First-principles data

PtHfS₄ (space group No. 164)
functional: MPB, on r2SCAN+rVV10 with the gap of HSE06
minimum center-to-center spacing of two waveguides at a wavelength of 1310 nm: 879 nm

Cu₅AgAl₆Si₁₁P₂₀Se₄ (space group No. 1)
functional: MPB, on r2SCAN with the gap of HSE06
minimum center-to-center spacing of two waveguides at a wavelength of 1310 nm: 1003 nm

YMg3As3 (space group R-3)
functional: MPB, on r2SCAN with the gap of HSE06
minimum center-to-center spacing of two waveguides at a wavelength of 1310 nm: 1013 nm

MgGeSe2 (space group R-3m)
functional: MPB, on r2SCAN with the gap of HSE06
minimum center-to-center spacing of two waveguides at a wavelength of 1310 nm: 842 nm

Pt₅Hf₄SnS₂₀ (space group No. 12)
functional: MPB, on r2SCAN+rVV10 with the gap of HSE06
minimum center-to-center spacing of two waveguides at a wavelength of 1310 nm: 903 nm

CuGaAl₄Se₈ (space group No. 111)
functional: MPB, on r2SCAN with the gap of HSE06
minimum center-to-center spacing of two waveguides at a wavelength of 1310 nm: 1421 nm

YSb₃Se₆ (space group No. 6)
functional: MPB, on r2SCAN with the gap of HSE06
minimum center-to-center spacing of two waveguides at a wavelength of 1310 nm: 754 nm

ordered Ga₀.₂Al₀.₈Sb (space group No. 82)
functional: MPB, on r2SCAN with the gap of HSE06
minimum center-to-center spacing of two waveguides at a wavelength of 1310 nm: 902 nm

ScIrS₃ (space group No. 62)
functional: MPB, on r2SCAN with the gap of HSE06
minimum center-to-center spacing of two waveguides at a wavelength of 1310 nm: 809 nm